First-principles data

Task: estimate the DFT (r2SCAN) result for K2Sn(OH)6 (potassium stannate trihydrate) [R-3].
Answer: vibrational free energy F_vib at T = 50 K 160 meV/atom, vibrational free energy F_vib at T = 100 K 159 meV/atom, vibrational free energy F_vib at T = 200 K 150 meV/atom, vibrational free energy F_vib at T = 298 K 136 meV/atom, vibrational free energy F_vib at T = 600 K 65 meV/atom and vibrational free energy F_vib at T = 1000 K -75 meV/atom